Computed values

HSE06, as a correction to r2SCAN+rVV10 gives a monoclinic Ag2InGaTe2Se2(110) slab (No. 5) an ionisation energy by HSE06 at the most stable face of 5.66 eV and an electron affinity by HSE06 of 4.42 eV. HSE06, as a correction to r2SCAN+rVV10 gives a tetragonal MgZnSi2P4(110) slab (No. 82) (remark: from the mean of two faces 0.5 eV apart) an ionisation energy by HSE06 of 5.91 eV and an electron affinity by HSE06 of 3.92 eV. DFT (r2SCAN) gives cubic Cu2O (No. 224) a density of 6.20 g/cm³, an energy above competing phases of 26 meV/atom and a cohesive energy of 4.02 eV/atom. As measured, Cu2O (Pn-3m) has a density of 6.1 g/cm³ and a cohesive energy of 3.7721 eV per atom (0 K). the study of a defect (r2SCAN, along one configuration coordinate) predicts that a Pd dopant on an Ag site in wurtz-stannite Ag2CdSiS4 has a defect's Huang-Rhys factor of 24.7 and a room-temperature width of the acceptor's emission band of 0.39 eV.